Calculated properties

r²SCAN gives tetragonal UAsS [I4/mmm] a N(E) within ~0.4 eV of E_F of 0.804 states/eV per atom, a spin polarisation in the vicinity of the Fermi level of 80.09 % and a largest local magnetic moment (spin contribution) of 2.384 μ_B. Measurements on UAsS (P4/nmm) find an ordered moment of 1.14 μB (for U, neutron diffraction).

LDA predicts that Se substituting for P (site 1 of 2) in AlB3P2As2 [P3m1] (1 in 8) has a N(E) within ~0.4 eV of E_F of 0.170 states/eV per atom.